compound, functional, Al-H bond length in the transition state (breaking bond) [Å], "ν‡ (magnitude of the imaginary frequency, fixed slab) [1/cm]", Bader charge on the adsorbate in the transition state (net) [e], E_ZPE(TS) − E_ZPE(IS) [eV]
elementary step AlHI* + * → AlI* + H* on Al3Ta(110) with Al termination, rev-vdW-DF2, 2.34, 53, -0.72, -0.06